Calculated properties

[PET-MAD-S 1.6 (machine-learned potential)] Ba2CaTi3F18 (space group Immm, no. 71): highest Γ-point phonon frequency of the simulation cell = 646.0 cm^-1, enthalpy of mixing ΔH_mix from the Fm-3m end members BaTiF6 and CaTiF6 = 12.40 meV atom⁻¹
[MACE-MPA-0 (machine-learned potential)] TiGe (space group Cmcm, no. 63): cell volume per atom = 16.0 Å³ per atom